First-principles data

r²SCAN+rVV10 run on hydroxylated α-Al2O3(0001) surface with 15.3 bridging OH groups per nm², surface Al atom (bonded to 5 O; 1.4 Å below the adsorbate-free surface's top heavy atom) beside the adsorbed product of the step O-H* + WF6 → O-WF5* + HF, surface coverage 0.73 nm⁻² (remark: the product may have lower forms) finished: smallest bond length d(Al–O) = 1.80 Å, longest Al–O bond length = 1.89 Å